{"formula": "Sc3Au2Cu(1 0 1)", "sg": "P4/mmm", "case": "12.6 Å film", "xc": "HSE12s", "density of states within about 0.2 eV of the Fermi energy [states/eV per atom]": 0.462}